First-principles data

With r2SCAN+rVV10, we obtain for a free-standing (100) film of 3 cation layers cut from antipolar orthorhombic (Pbca) ZrO2 (indexed on a 10.1 × 5.3 × 5.1 Å cell, bare) (remark: not checked against measurements; it may have no barrier to the lower form; only metastable) an average metal–oxygen bond distance for O bonded to 2 cations on the side with the lower vacuum level of 1.99 Å, an average net charge from Bader partitioning for oxygen bonded to 2 cations at the surface with the lower vacuum energy level of -1.23 e, an average metal–oxygen bond distance for O bonded to 4 cations on the side with the lower vacuum level of 2.25 Å and an average net charge from Bader partitioning for oxygen bonded to 4 cations at the surface with the lower vacuum energy level of -1.37 e. Calculations on a free-standing (101) film of 8 cation layers cut from non-polar orthorhombic (Pbcn) HfO2 (indexed on a 4.9 × 5.7 × 5.2 Å cell, bare) with r2SCAN+rVV10 (remark: not checked against measurements) yield a mean d(M–O_2c) at the surface of 2.01 Å, an average Bader charge on surface O atoms bonded to 2 cations of -1.26 e, a mean d(M–O_3c) at the surface of 2.12 Å and an average Bader charge on surface O atoms bonded to 3 cations of -1.32 e. Calculations on a slab model of the tetragonal Hf0.5Zr0.5O2 (001) surface (P42/nmc, free-standing, 6 cation layers) (orientation given for a 3.6 Å × 3.6 Å × 5.2 Å cell, alternating hafnium and zirconium planes, 1×2 lateral cell, bare surfaces) with r2SCAN+rVV10 (remark: not checked against measurements; it may have no barrier to the lower form; only metastable) yield a mean d(M–O_2c) at the surface of 2.02 Å, an average Bader charge on surface O atoms bonded to 2 cations of -1.27 e, a mean d(M–O_4c) at the surface of 2.25 Å and an average Bader charge on surface O atoms bonded to 4 cations of -1.33 e.